beta-O4SiSr2 was studied in r²SCAN+rVV10, where its bulk modulus equals 95 GPa.
The (100) surface of Li2ZnSiS4 (Pc) was studied in r2SCAN meta-GGA, where its surface energy equals 0.52 J/m2.
Within HSE06+D3, AlSiTe3 (R-3) is found to have a formation energy of -0.34 eV/atom.
Within r2SCAN meta-GGA, DyO6Tm3 (Ia-3) is found to have a shear modulus of 73 GPa and a Young's modulus of 191 GPa.
Lu6N20Zr13 (R-3m) was studied in r2SCAN meta-GGA, where its formation energy equals -1.94 eV/atom.
Within HSE06 hybrid DFT, Ge4Na22S9 (P1) is found to have a theoretical least direct gap of 1.31 eV and a theoretical band gap with spin-orbit coupling of 1.31 eV.
Lu6Te15Y4 (R-3c) was studied in r²SCAN+D4, where its magnetic moment equals 0.00 μB/atom.
BeCu2GeS4 (I-42m) was studied in r²SCAN+rVV10, where its bulk modulus equals 92 GPa.
the GaMo3Si5(0 1 0) surface (P2) was studied in r2SCAN meta-GGA, where its adsorption energy of H by r2SCAN equals -0.27 eV.
MgO8Pt2Zn3 (Cmm2) was studied in the study of doping limits (r²SCAN, against HSE06's band edges), where its p-type doping limit above the valence-band top equals 0.78 eV, its n-type doping limit below the conduction-band bottom equals 1.08 eV and its lower doping limit equals 0.78 eV.
Mg2InPSe2 (P63mc) was studied in r²SCAN+rVV10, where its formation energy equals -1.05 eV/atom.
GeO2 (Pbca) was studied in r²SCAN+rVV10, where its magnetic moment equals 0.00 μB/atom.
Within r²SCAN+U, Cs2CuF6Rb (Fm-3m) is found to have a density of 4.64 g/cm³ and an energy above competing phases of -36 meV/atom.
Within HSE06 hybrid DFT, Br3InTl (P2_1/c) is found to have a theoretical least direct gap of 3.63 eV and a theoretical band gap with spin-orbit coupling of 3.48 eV.
The H interstitial (H_i) in MgSi4Sn5Te12 (P312) was studied in a hydrogen-like model (on r²SCAN+rVV10's band mass) (remark: a hydrogen-like estimate), where its defect's acceptor level, above the valence-band top equals 0.00 eV and its defect's deepest level, from the nearer band edge equals 0.00 eV.
the BeGeO4Sr(11-21) surface (P6_3) was studied in r2SCAN meta-GGA, where its surface energy equals 1.35 J/m2.
Within HSE06 hybrid DFT, Li12Mo6O23Se (P1) is found to have a theoretical least direct gap of 4.10 eV, a theoretical band gap with spin-orbit coupling of 4.01 eV, a density of 3.11 g/cm³ and an energy above competing phases of 27 meV/atom.
Within r²SCAN+rVV10, Bi3Th5 (P6_3/mcm) is found to have a density of 11.68 g/cm³, an energy above competing phases of 78 meV/atom, a cohesive energy of 5.45 eV/atom and a states at Fermi level of 1.20 per eV per atom.
Within HSE06 hybrid DFT, F6MgO6Rb4W2 (R-3m) is found to have a theoretical least direct gap of 5.52 eV and a theoretical band gap with spin-orbit coupling of 5.42 eV.
Within r²SCAN's harmonic phonons, and in part a learned potential's expansion of a structure that it relaxed and DFT didn't, zinc-blende OZn is found to have a zero-point shift of the gap, with r2SCAN's phonons of -209 meV, a shift of the gap at 300 K from the static crystal's, with r2SCAN's phonons of -281 meV and a change of the gap with temperature near 300 K, with r2SCAN's phonons of -0.398 meV/K.
Within r2SCAN meta-GGA, La2O6Te (P2_1) is found to have a magnetic moment of 0.00 μB/atom.
Within GGA-PBEsol, Hf7N (P6_3/mmc) is found to have a magnetic moment of 0.00 μB/atom.
the IrRuTe4(1 0 -1) surface (P2_1/c) was studied in r²SCAN+rVV10, where its surface energy equals 0.99 J/m2.
BiKPb2S2Se2 (R-3m) was studied in r2SCAN meta-GGA, where its formation energy equals -0.80 eV/atom.
Within HSE06 hybrid DFT, LaTaO4 (C2/c) is found to have a magnetic moment of 0.00 μB/atom.
the AlN6W3(11-24) surface (P6_3/mcm) was studied in r2SCAN meta-GGA, where its work function equals 5.77 eV.
The (01-12) surface of Hf2C (P-3m1) was studied in r2SCAN meta-GGA, where its surface energy equals 2.01 J/m2.
K16Mo7O29 (Pm) was studied in HSE06 hybrid DFT, where its theoretical band gap equals 2.18 eV.
Within r2SCAN meta-GGA, Cu3MnRb6S8Se4Ta2 (Fddd) is found to have an energy above competing phases of 84 meV/atom, a cohesive energy of 3.95 eV/atom and a states at Fermi level of 0.14 per eV per atom.
Within HSE06 with spin-orbit coupling where it matters, at 300 K, SrHPO4 (P-1) is found to have a density-of-states mass of the electrons in HSE06 of 0.47 mₑ.
Within r2SCAN meta-GGA, Al2Cu3Sr (Cmmm) is found to have a volume of 17.1 Å³/atom.
MAB phase AlB2Mn2 was studied in r2SCAN meta-GGA, where its formation energy equals -0.40 eV/atom.